Simulation summary

Within GGA-PBEsol, the band of the O-H stretch of OH bonded to Hf (one mode per cell) at the reacting site before the step O-HfCl2(OH)* + H2O → O-HfCl(OH)2* + HCl (earlier: HfCl4 binds at O-H and loses Cl as HCl, then H2O replaces the grafted group's Cl with OH, releasing HCl) on α-cristobalite SiO$_{2}$(101) surface with 4.9 single silanol groups per nm² (lateral cell size 1.6 nm²) is found to have an average length of the stretching bonds of 0.973 Å.
The band of the antisymmetric Hf-O stretch of O bonded to three Hf (the 2nd highest in wavenumber of 3 such; one mode per cell) at the reacting site before the step O-H* + (O)2HfCl2* → (O)3HfCl* + HCl (earlier: HfCl4 binds at O-H and loses Cl as HCl, then the grafted group loses Cl as HCl to another O-H; one surface proton had also moved) on HfO$_{2}$(001) (monoclinic, hydroxylated, 7.6 bridging OH/nm²) (lateral cell size 1.1 nm²) was studied in GGA-PBEsol, where its average length of the stretching bonds equals 2.037 Å.
Within r2SCAN+rVV10, the band of the C-C stretch of CH bonded to two C, Mo and Pt (mixed with the bend of CH bonded to two C and three Mo; skeletal bend at CH bonded to two C and three Mo; the lower in wavenumber of 2 such; one mode per cell) at the reacting site after the step Pt(MeCp)Me3 → Pt(MeCp)Me2* + Me* on pristine Mo(110) slab (lateral cell size 1.1 nm²) (remark: other bonds also changed, which the equation doesn't show; the product may have lower forms) is found to have an average length of the stretching bonds of 1.565 Å, a Cartesian interatomic force constant along the bond of 8.2 eV/Å² and a relative weight of the specified vibration in the band of 28 %.